According to DFT-r2SCAN, HfAuIn [I4/mmm] has an interband contribution to ε2 at 0.5 eV of 17, an interband contribution to ε2 at 0.75 eV of 10, an interband contribution to ε2 at 1 eV of 13, an interband contribution to ε2 at 1.25 eV of 17, an interband contribution to ε2 at 1.5 eV of 23 and an interband contribution to ε2 at 2 eV of 32.
At the DFT-r2SCAN level, Ti3TaIr12 [P4/mmm] shows an interband contribution to ε2 at 3 eV of 38 and an interband contribution to ε2 at 5 eV of 10.
At the DFT-r2SCAN level, ScNi₃P₂ [C2/m] shows an interband contribution to ε2 at 3 eV of 12 and an interband contribution to ε2 at 5 eV of 7.7.
At the DFT-r2SCAN level, Ni₄Rh₅ [I4/mmm] shows an interband contribution to ε2 at 0.5 eV of 179, an interband contribution to ε2 at 0.75 eV of 94, an interband contribution to ε2 at 1 eV of 63, an interband contribution to ε2 at 1.25 eV of 53, an interband contribution to ε2 at 1.5 eV of 42 and an interband contribution to ε2 at 2 eV of 30.
According to DFT-r2SCAN, Ca₃Mg₄Pd₄ [Immm] has an interband contribution to ε2 at 0.5 eV of 82, an interband contribution to ε2 at 0.75 eV of 47, an interband contribution to ε2 at 1 eV of 38, an interband contribution to ε2 at 1.25 eV of 30, an interband contribution to ε2 at 1.5 eV of 18 and an interband contribution to ε2 at 2 eV of 9.4.
According to DFT-r2SCAN, Y₃Zn₂Ge₄ [C2/m] has an interband contribution to ε2 at 0.5 eV of 37, an interband contribution to ε2 at 0.75 eV of 39, an interband contribution to ε2 at 1 eV of 36, an interband contribution to ε2 at 1.25 eV of 29, an interband contribution to ε2 at 1.5 eV of 25 and an interband contribution to ε2 at 2 eV of 21.
At the DFT-r2SCAN level, SrAuIn [P6̄m2] shows an interband contribution to ε2 at 0.5 eV of 47, an interband contribution to ε2 at 0.75 eV of 14, an interband contribution to ε2 at 1 eV of 15, an interband contribution to ε2 at 1.25 eV of 26, an interband contribution to ε2 at 1.5 eV of 20 and an interband contribution to ε2 at 2 eV of 13.
At the r2SCAN+U+rVV10 level, NiOBr [P4/nmm] shows an interband contribution to ε2 at 3 eV of 0.28 and an interband contribution to ε2 at 5 eV of 0.92.
At the DFT-r2SCAN level, Rh₂Ga₉ [Pc] shows an interband contribution to ε2 at 0.5 eV of 59, an interband contribution to ε2 at 0.75 eV of 44, an interband contribution to ε2 at 1 eV of 39, an interband contribution to ε2 at 1.25 eV of 40, an interband contribution to ε2 at 1.5 eV of 40 and an interband contribution to ε2 at 2 eV of 36.
At the DFT-r2SCAN level, BaPt2Sn [Pnma] shows an interband contribution to ε2 at 3 eV of 9.7 and an interband contribution to ε2 at 5 eV of 5.4.
At the DFT-r2SCAN level, Mg₂Zn₂Al₃ [C2/m] shows an interband contribution to ε2 at 3 eV of 10 and an interband contribution to ε2 at 5 eV of 1.9.
According to DFT-r2SCAN, Sr₅Zn₄ [C2/m] has an interband contribution to ε2 at 0.5 eV of 68, an interband contribution to ε2 at 0.75 eV of 46, an interband contribution to ε2 at 1 eV of 33, an interband contribution to ε2 at 1.25 eV of 19, an interband contribution to ε2 at 1.5 eV of 13 and an interband contribution to ε2 at 2 eV of 6.8.
At the DFT-r2SCAN level, Rh₂NiAl [P4/mmm] shows an interband contribution to ε2 at 0.5 eV of 66, an interband contribution to ε2 at 0.75 eV of 73, an interband contribution to ε2 at 1 eV of 57, an interband contribution to ε2 at 1.25 eV of 39, an interband contribution to ε2 at 1.5 eV of 33 and an interband contribution to ε2 at 2 eV of 26.
At the DFT-r2SCAN level, RuZn [P4/nmm] shows an interband contribution to ε2 at 3 eV of 34 and an interband contribution to ε2 at 5 eV of 8.2.
According to DFT-r2SCAN, Sr₂MgAl [Fm3̄m] has an interband contribution to ε2 at 0.5 eV of 43, an interband contribution to ε2 at 0.75 eV of 28, an interband contribution to ε2 at 1 eV of 13, an interband contribution to ε2 at 1.25 eV of 13, an interband contribution to ε2 at 1.5 eV of 17 and an interband contribution to ε2 at 2 eV of 19.
According to DFT-r2SCAN, La₈PtAg₂ [C2/m] has an interband contribution to ε2 at 3 eV of 7.8 and an interband contribution to ε2 at 5 eV of 5.1.
According to DFT-r2SCAN, Nb₃Ru₄Ga [R3̄m] has an interband contribution to ε2 at 0.5 eV of 74, an interband contribution to ε2 at 0.75 eV of 39, an interband contribution to ε2 at 1 eV of 30, an interband contribution to ε2 at 1.25 eV of 30, an interband contribution to ε2 at 1.5 eV of 32 and an interband contribution to ε2 at 2 eV of 34.
According to DFT-r2SCAN, V₂WAl [P4/mmm] has an interband contribution to ε2 at 3 eV of 23 and an interband contribution to ε2 at 5 eV of 9.9.
At the DFT-r2SCAN level, Ta3Al2Si4 [C2] shows an interband contribution to ε2 at 0.5 eV of 28, an interband contribution to ε2 at 0.75 eV of 23, an interband contribution to ε2 at 1 eV of 27, an interband contribution to ε2 at 1.25 eV of 24, an interband contribution to ε2 at 1.5 eV of 20 and an interband contribution to ε2 at 2 eV of 17.
At the DFT-r2SCAN level, Sc₂Rh₅BeB₂ [P4/mbm] shows an interband contribution to ε2 at 3 eV of 15 and an interband contribution to ε2 at 5 eV of 11.
According to DFT-r2SCAN, Ca₂NiRh₃Ga₄ [P4̄m2] has an interband contribution to ε2 at 3 eV of 9.2 and an interband contribution to ε2 at 5 eV of 4.3.
According to DFT-r2SCAN, Y₂Sc₃ [I4/mmm] has an interband contribution to ε2 at 0.5 eV of 61, an interband contribution to ε2 at 0.75 eV of 41, an interband contribution to ε2 at 1 eV of 31, an interband contribution to ε2 at 1.25 eV of 28, an interband contribution to ε2 at 1.5 eV of 21 and an interband contribution to ε2 at 2 eV of 12.
At the DFT-r2SCAN level, SrMg₉Al₃ [C2/m] shows an interband contribution to ε2 at 3 eV of 6.3 and an interband contribution to ε2 at 5 eV of 1.5.
According to DFT-r2SCAN, PuNi3-type GdFe₃ has an interband contribution to ε2 at 0.5 eV of 70, an interband contribution to ε2 at 0.75 eV of 46, an interband contribution to ε2 at 1 eV of 31, an interband contribution to ε2 at 1.25 eV of 29, an interband contribution to ε2 at 1.5 eV of 27 and an interband contribution to ε2 at 2 eV of 22.